monoclinic HfO2 [P21/c], Mg on Hf's site next to Sc on Hf's site, in its lowest form at each charge by DD-r2SCAN (remark: the supercell may bias an open shell's anisotropy; not checked against measurements) => slope of the defect formation energy versus biaxial strain in the (001) plane (tensile positive) for charge state 0 4 meV/%, dE_f/dε (uniaxial stress ∥ [100], tensile ε > 0, q = 0) -65 meV/%
monoclinic ZrO2 [P21/c], La on Zr's site next to Ta on Zr's site, in its lowest form at each charge by r²SCAN (remark: the supercell may bias an open shell's anisotropy; not checked against measurements) => change in formation energy per unit tensile biaxial strain in the (001) plane for charge state -1 with the Fermi level at the valence band maximum -210 meV/%, rate of change of formation energy with axial tensile strain, stress applied along [100] only, charge -1, electron chemical potential at the valence band maximum -97 meV/%